First-principles data

- CH3BF2 in P21/m, no. 11: r2SCAN+D4 lattice energy UL 32.0 kJ/mol
- CO2 phase I: r2SCAN+D4 lattice energy UL 29.8 kJ/mol
- AlN4Cl3 in C2/c, no. 15: r2SCAN+D4 lattice energy UL 49.3 kJ/mol
- B2H5Cl in P21/m, no. 11: r2SCAN+rVV10 lattice energy UL 34.0 kJ/mol
- B2H6 in C2/m, no. 12: optB86b-vdW lattice energy UL 37.7 kJ/mol
- ClF3 in C2/m: r2SCAN+rVV10 lattice energy UL 51.8 kJ/mol
- GeCH6 in Cmc21, no. 36: r2SCAN+D4 lattice energy UL 24.9 kJ/mol
- AsClF4 in Cmcm, no. 63: r2SCAN+D4 lattice energy UL 43.1 kJ/mol